First-principles data

Hf2WMo3N6 (space group P3m1), -2.25% biaxial strain in the (0001) plane, other dimensions held by r2SCAN => density of states within about 0.4 eV of the Fermi level 0.319 states/eV per atom, energy relative to the unstrained cell 25.61 meV/atom, mean in-plane stress, positive in tension -18.05 GPa
Fe4O3F5 (space group Amm2), -1.5% uniaxial strain along [010] by PBE (remark: doubtful) => density of states within about 0.4 eV of the Fermi level 0.357 states/eV per atom, spin polarisation near the Fermi level -5.52 %
NiCu (space group Fdd2) by LAK (remark: doubtful) => density of states within about 0.4 eV of the Fermi level 0.729 states/eV per atom, spin polarisation near the Fermi level -57.78 %
monoclinic hafnium zirconium tantalum nitride (Hf3ZrTa2N6) (space group C2, no. 5), +1.2% strain applied along the [001] axis by PBE => density of states within about 0.4 eV of the Fermi level 0.345 states/eV per atom, energy relative to the unstrained cell 1.844 meV/atom, uniaxial stress, positive in tension 4.169 GPa
orthorhombic intermetallic CaMgCo2Al8 (space group Cmmm, no. 65), (001)-plane biaxial strain: +2%, cell clamped out of plane by PBE => density of states within about 0.4 eV of the Fermi level 0.303 states/eV per atom, energy relative to the unstrained cell 7.410 meV/atom, mean in-plane stress, positive in tension 3.232 GPa
monoclinic zirconium molybdenum telluride (ZrMo3Te8) (space group Pm, no. 6), +2.4% strain applied along the [001] axis by r2SCAN => density of states within about 0.4 eV of the Fermi level 0.486 states/eV per atom
orthorhombic intermetallic MnFe2Co4Ni5 (space group Pmmm, no. 47) by AM05 => density of states within about 0.4 eV of the Fermi level 1.064 states/eV per atom, spin polarisation near the Fermi level -20.13 %, largest spin moment on one atom 2.679 μB
trigonal PtSiCSn (space group P3m1, no. 156) by rVV10 => density of states within about 0.4 eV of the Fermi level 0.346 states/eV per atom
monoclinic NiOs3Sb3As5 (space group Pm, no. 6), (001) in-plane biaxial strain of -1% by PBE (remark: doubtful) => density of states within about 0.4 eV of the Fermi level 0.270 states/eV per atom
NbMoTe4 (space group P21/m) by rVV10 => density of states within about 0.4 eV of the Fermi level 0.515 states/eV per atom
Mo3ReS4Se4 (space group P-6m2), +1% biaxial strain in the (0001) plane by PBE+D3(BJ) => density of states within about 0.4 eV of the Fermi level 0.241 states/eV per atom, spin polarisation near the Fermi level 15.32 %, energy relative to the unstrained cell 2.024 meV/atom, mean in-plane stress, positive in tension 1.969 GPa
orthorhombic indium copper oxide (InCuO) (space group Aem2, no. 39), -3% strain applied along the [100] axis by revPBE => density of states within about 0.4 eV of the Fermi level 0.187 states/eV per atom, energy relative to the unstrained cell 0.427 meV/atom, uniaxial stress, positive in tension -0.250 GPa
monoclinic hafnium zirconium vanadium nitride (Hf2Zr3VN6) (space group C2, no. 5), -1.5% strain applied along the [010] axis by PBEsol => density of states within about 0.4 eV of the Fermi level 0.384 states/eV per atom, energy relative to the unstrained cell 2.686 meV/atom, uniaxial stress, positive in tension -5.219 GPa
ZrNbN2 (space group Imma), -0.5% uniaxial strain along [100] by PBE => density of states within about 0.4 eV of the Fermi level 0.389 states/eV per atom
tetragonal silver lithium bismuth antimonide (Ag2Li4BiSb) (space group P4/nmm, no. 129), -0.5% strain applied along the [100] axis by PBEsol => density of states within about 0.4 eV of the Fermi level 0.177 states/eV per atom, energy relative to the unstrained cell 0.102 meV/atom, uniaxial stress, positive in tension -0.381 GPa
ZrIrSi (space group Pnma), on the lattice of TaIrSi by r2SCAN => density of states within about 0.4 eV of the Fermi level 0.479 states/eV per atom
tetragonal barium rhodium niobium oxide (Ba3RhNbO7) (space group I4mm, no. 107), (100) in-plane biaxial strain of +2.4% by PBEsol (remark: doubtful) => density of states within about 0.4 eV of the Fermi level 0.230 states/eV per atom
rhombohedral intermetallic IrCo (space group R-3m, no. 166), (11-20) in-plane biaxial strain of -1.6% by PBEsol => density of states within about 0.4 eV of the Fermi level 1.270 states/eV per atom, largest spin moment on one atom 1.374 μB, energy relative to the unstrained cell 13.10 meV/atom, mean in-plane stress, positive in tension -10.76 GPa
trigonal CSi2 (space group P3m1, no. 156) by r2SCAN => density of states within about 0.4 eV of the Fermi level 0.190 states/eV per atom
monoclinic zirconium titanium molybdenum silicide (ZrTi3Mo4Si8) (space group C2, no. 5), -1.5% strain applied along the [100] axis by PBEsol => density of states within about 0.4 eV of the Fermi level 0.608 states/eV per atom, energy relative to the unstrained cell 1.186 meV/atom, uniaxial stress, positive in tension -1.253 GPa
monoclinic niobium tungsten molybdenum sulfide (NbWMo2S8) (space group Cm, no. 8) by vdW-DF-cx (remark: doubtful) => density of states within about 0.4 eV of the Fermi level 0.241 states/eV per atom
monoclinic intermetallic MnFePt (space group Cm, no. 8) by vdW-DF => density of states within about 0.4 eV of the Fermi level 1.195 states/eV per atom, largest spin moment on one atom 2.790 μB
hexagonal tungsten vanadium molybdenum sulfide (WVMo2S8) (space group P-6m2, no. 187) by rev-vdW-DF2 => density of states within about 0.4 eV of the Fermi level 0.178 states/eV per atom, spin polarisation near the Fermi level -14.21 %, largest spin moment on one atom 0.646 μB
orthorhombic ordered PtGe0.25Si0.75 (space group Cmc21, no. 36), (001) in-plane biaxial strain of -0.5% by TPSS => density of states within about 0.4 eV of the Fermi level 0.254 states/eV per atom
InAgO (space group Cmme) by revPBE+D3 => density of states within about 0.4 eV of the Fermi level 0.123 states/eV per atom
hexagonal intermetallic RhCu (space group P-6m2, no. 187) by PBE => density of states within about 0.4 eV of the Fermi level 1.216 states/eV per atom, spin polarisation near the Fermi level -15.55 %, largest spin moment on one atom 0.336 μB
orthorhombic platinum palladium silicide (PtPd7Si4) (space group Pmm2, no. 25), lattice fixed to that of PtNi7Si4 by PBE => density of states within about 0.4 eV of the Fermi level 0.328 states/eV per atom
Au3Cu3Sn5In (space group P3m1) by PBEsol => density of states within about 0.4 eV of the Fermi level 0.337 states/eV per atom
orthorhombic hafnium niobium nitride (HfNbN2) (space group Imma, no. 74), under 10 GPa by PBEsol => density of states within about 0.4 eV of the Fermi level 0.351 states/eV per atom
PbGe3 (space group P3m1) by PBE => density of states within about 0.4 eV of the Fermi level 0.194 states/eV per atom
TaCo3 (space group R-3m) by WC => density of states within about 0.4 eV of the Fermi level 1.120 states/eV per atom
orthorhombic Ta2NS (space group Amm2, no. 38), +2.4% strain applied along the [010] axis by PBEsol => density of states within about 0.4 eV of the Fermi level 0.455 states/eV per atom, energy relative to the unstrained cell 5.200 meV/atom, uniaxial stress, positive in tension 5.121 GPa